DFT results

Formula	Space group	Method	Computed lowest direct bandgap [eV]
CuHFCl	#160	r²SCAN+D4	1.464
CaCo2O4	Fd-3m	LDA	1.002